{"formula": "Sc4ZrAg5", "sg": "P4/mmm", "xc": "DFT-r2SCAN", "enthalpy of formation [eV atom⁻¹]": -0.21}
{"formula": "Cd4ZnSe2S3", "sg": "P1", "xc": "PBEsol+D3(BJ)", "remark": "doubtful: it includes the strain energy of another functional's geometry", "enthalpy of formation [eV atom⁻¹]": -0.61}
{"formula": "Pb4SnS3Se2", "sg": "Cm", "xc": "vdW-DF-cx", "remark": "doubtful: it includes the strain energy of another functional's geometry", "enthalpy of formation [eV atom⁻¹]": -0.65}
{"formula": "TiRh5Zn2", "sg": "I4/mmm", "xc": "MACE-MPA-0 (machine-learned potential)", "enthalpy of formation [eV atom⁻¹]": -0.47}
{"formula": "Zn5In2Te8", "sg": "I-4m2", "xc": "PET-OMAD-S+D3(BJ) (machine-learned potential)", "enthalpy of formation [eV atom⁻¹]": -0.28}
{"formula": "MgHg2Zn2Te5", "sg": "I-4m2", "xc": "DFT-PBEsol", "enthalpy of formation [eV atom⁻¹]": -0.36}
{"formula": "MoIr2Al", "sg": "P4/mmm", "xc": "rev-vdW-DF2", "remark": "doubtful: it includes the strain energy of another functional's geometry", "enthalpy of formation [eV atom⁻¹]": -0.58}
{"formula": "NaLiCaMgBr6", "sg": "R3", "xc": "DFT-HSE06", "enthalpy of formation [eV atom⁻¹]": -1.85}